GGA-PBEsol gives intermetallic BaRh2Sn [No. 194] a calculated bandgap energy of 0.0 eV.

optB88-vdW predicts that Ti replacing Sc (TiSc) (next to 3 As, 1 Ge and 2 Se) in As2 Ge1 Sc4 Se1 [No. 10] (with 25% titanium) has a density of states within about 0.4 eV of the Fermi energy of 0.405 states/eV per atom.